Simulation summary

Formula  Symmetry  System  Functional  Remark  Net magnetic moment [μB/atom]
MnAu2Ag6  C2/m  (001) surface, 6.0 Å film  r2SCAN meta-GGA  -  0.49
orthorhombic BiMnO4(010) surface  Cmmm  6.7 Å film  r2SCAN meta-GGA  -  0.44
trigonal NiTa2S4  P-3m1  -  rVV10  -  0.09
rhombohedral Ni2InTiO6  R3  -  WC  -  0.30
trigonal RuPbTeO6(11-20) surface  P312  10.5 Å film  HLE16  -  0.15
tetragonal GaCoMn(110) surface  I4mm  10.4 Å film  DFT (PBEsol)  -  1.40
Fe2BaH6  -  film, in (10-11) orientation,, about 9 Å thick (on the ordered crystal's own axes), with F for the outermost H  r2SCAN meta-GGA  -  0.71
orthorhombic iron tetraboride(001) surface  Pnnm  9.0 Å film  r2SCAN meta-GGA  -  0.07
ZrCr2S4  -  film, in (001) orientation,, about 11 Å thick (on the ordered crystal's own axes), with Te for the outermost S  DFT-LDA  -  0.39
Nb5Cr4Fe  P4/mmm  (110) surface, 6.5 Å film  HSE06 hybrid DFT  -  0.88
monoclinic Gd2RbCsSe4  P2/m  -  r2SCAN meta-GGA  -  1.75
ZrMoO4  Cmmm  (100) surface, 10.0 Å film  r2SCAN meta-GGA  -  0.33
orthorhombic FeGeOS(010) surface  P2_12_12_1  7.2 Å film  rev-vdW-DF2+U  -  0.89
VMnCoSi  F-43m  -  DFT (PBEsol)  -  0.23
CoPdNi4  P3m1  -  AM05  -  0.75
cubic SnAlV6  Pm-3  -  r2SCAN meta-GGA  -  0.33
triclinic CrAlCa2F10  P-1  -  PBEsol+U  -  0.21
orthorhombic NiCoPd8Fe6  Cmmm  -  r2SCAN meta-GGA  -  1.53
V2Sn3Se10  C2/m  sheet, 1 layer  HSE06+D3(BJ)  -  0.13
tetragonal OsRb2Cl4Br2  I4/mmm  -  r2SCAN meta-GGA  -  0.22
quaternary Heusler SnCoFeTi(110) surface  -  8.5 Å film  r2SCAN meta-GGA  doubtful  0.76
tetragonal Ru2EuSi2  I4/mmm  -  optB86b-vdW+U  -  1.43
cubic Fe2MnGe(110) surface  F-43m  6.0 Å film  DFT-LDA  -  1.69
cubic CrSbSe(001) surface  P2_13  9.4 Å film  HSE06 hybrid DFT  -  1.00